Within r2SCAN, tetragonal CoFe4MnRh2 in No. 123 is found to have an in-plane strain for the best match to the InP(001) substrate without symmetry breaking of 0.9 %, a minimum coincidence cell area A_min on InP(001) for misfit up to 2% of 17 Å², a misfit strain ε on the InP(001) substrate (optimal simple match with symmetry preserved) of 0.9 % and a lattice mismatch strain with the InP(001) substrate at the best simple match of 0.9 %.